Calculated properties

Compound	Case	Theory	Remark	Result
clean Si0.25Ge0.75(001)-2×1, strained to the lattice of Si (−3.0%)	reaction SiH3CH3(g) → SiH2CH3* + H* (dissociative adsorption) at the two atoms of one dimer (bare Si and bare Si), 2.36 nm² cell	HSE06-D3(BJ)//r2SCAN+rVV10	r2SCAN+rVV10 missed its lab check on barriers; one random arrangement of the alloy	surface reaction barrier from the adsorbed reactant, E_act 0.35 eV; saddle-point energy relative to the separated reactants -0.28 eV; E_a,rev 2.05 eV; ΔE‡_overall, largest rise from any state to a subsequent one 0.35 eV
W(NtBu)2(NMe2)2 adsorbed on hydroxylated monoclinic HfO2(-111), with 2.3 terminal OH and 2.3 bridging OH per nm²	molecular adsorbate, areal density 0.57 nm⁻²	r2SCAN+rVV10	at best metastable, as a reacted form is lower in r2SCAN+rVV10	length of the shortest adsorbate-to-surface N-Hf bond 2.31 angstrom; length of the shortest adsorbate-to-surface W-O bond 2.18 angstrom; minimum H-bond length, surface O-H···N (H···acceptor distance) 2.07 angstrom; largest change in W-N bond length on adsorption 0.205 angstrom; largest change in C-N bond length on adsorption 0.029 angstrom; largest change in C-H bond length on adsorption -0.017 angstrom